At the hybrid DFT (HSE06) level, ordered Sn0.5Ge0.5O [I4mm, No. 107] shows a calculated bandgap of 0.91 eV.